Within r²SCAN, an O atom (bonded to 2 In and 1 Ga; 3.33 Å from the defect) at an O vacancy (charge +2; the missing O was bonded to 1 In, 1 Ga and 1 Zn; nearest metals In at 2.4 Å, Zn at 2.5 Å, Ga at 3.0 Å, Ga at 3.4 Å and Zn at 3.8 Å) in a-InGaZnO4 (low density, 4.75 g/cc) (remark: such values missed their lab check; a learned potential made the glass; includes a lasting rearrangement of the glass) is found to have a NQCC C_Q for ¹⁷O of 5.08 MHz and a quadrupole asymmetry parameter η of 0.24.